DFT results

The magnesium-iron pair (Mg_{Ga}–Fe_{Ga}) in GaN (gallium nitride) (charge -1, spin 5/2, about Cs symmetry, nucleus: Ga with 4 N at 1.91 to 1.96 Å, 3.16 Å from the atom with the most spin, mean of 2 alike) was studied in hybrid DFT (HSE06) (remark: the isotropic part lacks core polarization), where its isotropic hf interaction constant a of ⁶⁹Ga equals 8.51 MHz and its ⁶⁹Ga anisotropic hyperfine parameter b (A∥ = a + 2b) equals 1.35 MHz.